Simulation summary

Q: What does transition-state theory on rev-vdW-DF2//r2SCAN+rVV10 give for the reaction CCTBA → Co2(CO)5(C6H10)* + CO (CCTBA = dicobalt hexacarbonyl tert-butylacetylene) on a-Si3N4 with 4.3 NH2/nm² and 4.3 NH/nm² (surface cell area 1.16 nm², p = 10 Pa) (remark: this method missed its lab check on sticking probabilities; a lower, reacted state exists; its edge-sharing tetrahedra may be unusually reactive; one patch of a glass that a learned potential made; the adsorbed and transition states count from slightly different forms of the surface; the reference surface relaxed to a lower form; the slab has a lower form)?
A: The log10 of the net rate per site in s⁻¹, ignoring competing reactions (150 °C) is -7.6, the log10 of the net rate per site in s⁻¹, ignoring competing reactions (250 °C) is -6.2, the log10 of the net rate per site in s⁻¹, ignoring competing reactions (350 °C) is -5.2 and the log10 of the net rate per site in s⁻¹, ignoring competing reactions (450 °C) is -4.5.

Task: estimate the transition-state theory on r2SCAN+rVV10 result for the reaction [C2H5O]* + HfI4 → I* + [C2H5O]HfI3 at a full inhibitor layer of ethanol (bound by EtOH → C2H5O* + ½ H2; 6.7 per nm²), less one molecule per cell, on clean W(110) surface (surface cell area 1.48 nm², p = 10 Pa) (remark: not checked against measurements; from a constrained structure, not a true saddle; the reference layer relaxed to a lower form; the separated products may be too high; the top may be a constrained point on the way into the layer; with estimated vibrations).
Answer: log10 of the net rate per site in s⁻¹, ignoring competing reactions (250 °C) -12.9 and log10 of the net rate per site in s⁻¹, ignoring competing reactions (350 °C) -11.1